| compound | space group | system | theory | magnetic moment per atom [μ_B/atom] |
|---|---|---|---|---|
| FeB-type manganese monoboride | #62 | (001) surface plane, 6.1-Å-thick slab | DFT (r2SCAN) | 1.26 |
| SrNiO2 | #63 | - | DFT-PBEsol | 0.10 |
| CoFe | - | (110)-cut slab, ~10 Å thick, outermost Fe replaced by Pt | DFT-PBEsol | 1.74 |
| MnZnCl4 | - | isolated sheet | DFT-PBEsol | 0.83 |